Computed values

Task: estimate the GFN1-xTB (tight binding) result for trigonal PtTiS₂Se₂ (P3̄m1) (at 6 GPa) (remark: doubtful: it relaxed to a cell whose proportions differ from the given one's by over 8%).
Answer: density of states within about 0.2 eV of the Fermi level 1.135 states/eV per atom

Task: estimate the HSE result for orthorhombic WVZr (Imma).
Answer: density of states within about 0.2 eV of the Fermi level 1.017 states/eV per atom